| compound | space group | case | functional | remark | result |
|---|---|---|---|---|---|
| dehydrated a-SiO2 surface carrying free OH groups (1.4 per nm²) alongside strained, exposed Si atoms | - | surface Si atom (bonded to 4 O, and to O of the adsorbate; 1.0 Å below the adsorbate-free surface's top heavy atom) beside intact adsorbed H2O, coverage 0.69 × 10¹⁴ cm⁻² | PBEsol ΔSCF on r2SCAN+rVV10 geometries | its lab check passed, but had no case like this; one small patch, and a learned potential made the glass; the surface is metastable, as it has a lower form; at best metastable, as a reacted form is lower | Si 2p3/2 core-level binding energy (CLBE, from the surface's pre-adsorption vacuum level, aligned to one measured peak) 109.22 eV; Si 2p3/2 BE shift from the substrate signal 0.65 eV |
| amorphous In-Ga-Zn oxide (In:Ga:Zn = 2:3:1) | - | Zn atom (bonded to 4 O at 1.94 to 2.05 Å), defect-free, quenched sample 1 | r²SCAN | such values missed their lab check; a learned potential made the glass | QCC C_Q for Zn-67 30.3 MHz; EFG asymmetry parameter η 0.52 |
| GaN(10-10) surface with every top-layer Ga capped by one NH2 and every top-layer N capped by one H | - | reaction N-GaMe2* + H → N-GaMe* + CH4 (ligand's removal by a hydrogen atom; following N-H* + GaMe3 → N-GaMe2* + CH4; the grafted Ga is bonded to one N and one NH2 of the surface), surface supercell of 0.99 nm² | r2SCAN+rVV10 | the saddle covers only part of the step; the saddle may be that of another motion | transition-state interatomic distance of the H–C bond made in the reaction 2.61 Å; TS bond length of the Ga–C bond that is cleaved 2.00 Å; lower bound on the magnitude of the imaginary frequency at the transition state 140 cm-1 |
| the gas-phase dissociative electron attachment e⁻ + SnCl3(NiPr2) → SnCl3⁻ + NiPr2 | - | - | B2GP-PLYP-D3(BJ)//ωB97X-D3(BJ) | not checked against measurements | 0 K thermochemical limit for the reaction -1.52 eV |
| cation-codoped polar orthorhombic HfO2 containing Ca (6.25% of cation sites) and Mo (6.25% of cation sites) | - | zero stress, single Hf28Ca2Mo2O64 SQS, single domain, axis 1 ∥ long axis, axis 3 ∥ P (fluorite reference) | HSE | not checked against measurements | stiffness coefficient C44 87 GPa; stiffness coefficient C55 70 GPa; stiffness coefficient C66 112 GPa |
| diamond-cubic Ge | Fd-3m | interstitial H next to interstitial H, at the measured lattice, charge 0, Cs symmetry, local vibrational mode: the highest of 4, mainly a stretch of H-H | r²SCAN | the cell may be too small | harmonic isotopic wavenumber shift for H → D substitution at both H sites of the defect -1184.9 cm-1; harmonic H/D frequency ratio with both H atoms of the defect replaced by D 1.414 |
| clean tungsten (110) surface | - | HfCl4 adsorbed on a full inhibitor layer of pyrrole (bound by pyrrole → C4H4N* + ½ H2; 4.7 per nm²), less one molecule per cell,, in-plane cell area 1.48 nm², pressure of the gas 10 Pa | transition-state theory on optB88-vdW//r2SCAN+rVV10 | not checked against measurements; with estimated vibrations | log10 θ_mol,eq (fractional, non-reactive) at 250 °C -2.9 |
| polar orthorhombic (Pca21) ZrO2 with La on 6.25% of the cation sites and compensating vacancies on 1.56% of the O sites | - | Zr30La2O63 SQS (one configuration), (001) film, in-plane strain +2% biaxial, single domain, long axis labelled 1, polarization axis labelled 3 with its sense taken from the fluorite parent | r2SCAN+rVV10 | not checked against measurements | stiffness coefficient C44 76 GPa; stiffness coefficient C55 56 GPa; stiffness coefficient C66 84 GPa |
| CH2NH* → CHNH* + H* on Al/Ni-terminated NiAl(110) | - | - | RPBE//rev-vdW-DF2 | not checked against measurements | reaction energy at infinite separation of the adsorbed species 0.05 eV |
| reaction NiCp(NO)(g) + 5 SiH2Cl2(g) → NiSi2(s) + CpH(g) + 3 SiCl2(g) + 4 HCl(g) + NH3(g) + H2O(g) | - | - | r2SCAN+rVV10//rev-vdW-DF2 | this method missed its lab check, putting depositions too far uphill | ZPE-uncorrected reaction energy (electronic energies only) 3.51 eV; free energy of reaction, ΔGr, at 200 °C and a partial pressure of 1 bar for each gas 1.01 eV; free energy of reaction, ΔGr, at 300 °C and a partial pressure of 1 bar for each gas 0.45 eV; free energy of reaction, ΔGr, at 400 °C and a partial pressure of 1 bar for each gas -0.11 eV |
| Si-Si scission by OH⁻(aq) (Si model cluster: Si(SiH3)F2-SiH3) | - | with 3 extra explicit water molecules and 1 M etchant, via an associative route | r2SCAN-D4/SMD//B3LYP-D4 | this method missed its lab check | ΔG of the reactant complex vs. separated reactants (25 °C) 28.7 kJ mol⁻¹; Gibbs activation energy ΔG‡ of TS1 measured from the separate reactants (2 H transfers with formation of the Si-O bond, 25 °C) 26.4 kJ mol⁻¹; G(first intermediate, adduct) − G(separated reactants) at 25 °C -51.0 kJ mol⁻¹; Gibbs free energy of TS2 (Si–Si bond cleavage) relative to the separated reactants at 25 °C -10.6 kJ mol⁻¹; second-intermediate free energy referenced to the free reactants (bond broken, entering group bonded to the centre, 25 °C) -23.1 kJ mol⁻¹; G(TS3, 2 H transfers) − ΣG(isolated reactants) at 25 °C -24.3 kJ mol⁻¹ |
| 0.5 ML O(3-fold hollow)/Mo(110)-(2×1) | - | Cl atom (in AlCl2; bonded to Al; Cl-Al 2.08 Å) of reacted AlCl3 (split into AlCl2 (on O) and Cl (on Mo)), coverage 0.89 × 10¹⁴ cm⁻² | RPBE ΔSCF on r2SCAN+rVV10 geometries | its lab check passed, but had no case like this; other products may be lower | Cl 2p3/2 core-level binding energy (CLBE, Fermi-level reference, aligned to one measured peak) 199.22 eV |
| NMe3 adsorbed on bare α-Al2O3(0001) | - | molecular adsorption, coverage 0.73 nm⁻² | r2SCAN+rVV10 | - | substrate deformation energy E_def,sub 0.33 eV; molecular deformation energy on adsorption 0.06 eV; ΔE_int of the deformed adsorbate and slab -2.68 eV; nonlocal dispersion contribution to the adsorption energy -0.34 eV |
| amorphous Al2O3 between Mo(110) electrodes with 6.2 more O per nm² | - | Al atom (bonded to 4 O at 1.72 to 1.83 Å; 5.0 Å into the amorphous Al2O3 from the electrode's outer plane) in a stack | r²SCAN | one small model of the interface; the stack has a lower, rebuilt form | Bader partial charge q of aluminum (ground state) 2.58 e; number of extra electrons on the core-ionised atom in bands within approximately 1 eV of the Fermi level 0.03 |
| bare Ru(0001) | - | reaction MoO2Cl2 → MoO2Cl* + Cl* at a full inhibitor layer of (dimethylamino)trimethylsilane (bound by SiMe3(NMe2) → SiC5H14N* + ½ H2; 1.9 per nm²), less one molecule per cell,, 1.57 nm² cell | r2SCAN+rVV10 | not checked against measurements | E(adsorbed products) − E(separated reactants) -3.80 eV |
| the aqueous reaction CH3C(O)OOH + [Si(OH)3(SiH2BH3)]⁻ → CH3COOH + [Si(OH)3(OSiH2BH3)]⁻ | - | undissociated molecules at 1 mol/L in pure water, no explicit solvent | DLPNO-CCSD(T)/CBS//B3LYP-D4 plus ωB97M-V/SMD solvation | checked against only a few measurements | change in Gibbs energy on reaction at 25 °C -556.3 kJ mol⁻¹ |
| freestanding (01-12)-oriented α-Al2O3 (corundum structure, R-3c) film 8 cation layers thick | - | indexed on a 4.8 × 4.8 × 13.0 Å cell, 2×2 cell, bare, doped with 1 Y for Al per 97 Å² cell, dopants in the second cation layer | r2SCAN on r2SCAN+rVV10 geometries | the same calculation in r2SCAN+rVV10 missed its lab check | segregation energy of Y dopants from mid-film sites (negative if energetically favourable) -0.720 eV per Y |
| adsorbate-free Ir(111) | - | intact adsorbed SiCl4, coverage 0.98 × 10¹⁴ cm⁻² | r2SCAN on r2SCAN+rVV10 geometries | at best metastable, as a reacted form is lower | WF after adsorption 5.54 eV |
| aqueous cleavage of the Si-Cl bond of Si(OSiH3)(OH)2-Cl (a cluster model of SiO2 with leftover Cl) by water | - | direct mechanism in pure water, no adduct, 3 extra explicit H2O | DLPNO-CCSD(T)/CBS//B3LYP-D4 plus ωB97M-V/SMD solvation | this method missed its lab check | effective activation Gibbs energy at 25 °C (maximum rise above the lowest preceding minimum, reactants included) 45.8 kJ mol⁻¹; log10(k_Eyring/s⁻¹) per bond at 25 °C in pure water 4.8 |
| gas-phase reaction AsH2(OEt) → AsH3 + MeCHO | - | - | ωB97M(2)//PBE0-D3(BJ) | not checked against measurements | ΔH‡_298K for a single step 289.3 kJ mol⁻¹ |
| clean InAs(110) slab | - | surface In atom (bonded to 3 As; 0.7 Å below the surface's top heavy atom; one of 6 alike) | HSE06 ΔSCF on r2SCAN+rVV10 geometries | - | In 3d5/2 BE shift from the substrate signal 0.34 eV |
| SiCl2I adsorbed on Si-terminated Mo5Si3(110) | - | - | RPBE//rev-vdW-DF2 | the same calculation in rev-vdW-DF2 missed its lab check | E_form using HCl, SiH4, HI and H2 gases as references -1.76 eV |
| Al(C2H5)Cl2 adsorbed on the Al/Ir-terminated IrAl(110) surface | - | - | rev-vdW-DF2 | - | smallest bond length between Al of the adsorbate and Ir of the surface 2.46 Å; nearest-neighbour distance from adsorbate Al to surface Al 3.02 Å; smallest bond length between Cl of the adsorbate and Ir of the surface 2.55 Å; smallest bond length between Cl of the adsorbate and Al of the surface 2.45 Å; intra-adsorbate Al–C bond length 1.97 Å; C-C bond length of the adsorbed species 1.53 Å |
| gas-phase reaction BH2N(C(CH3)(NCH3))(CH3) → CH3NC(CH3)NCH2 + BH3 | - | - | transition-state theory on PBE0-D3(BJ) with Lindemann falloff | the same calculation in ωB97M-V missed its lab check on main-group rates; the saddle lies below the separated products | log10 of the upper-bound first-order rate constant (s⁻¹) at 300 °C under 100 Pa of N2 -8.8 |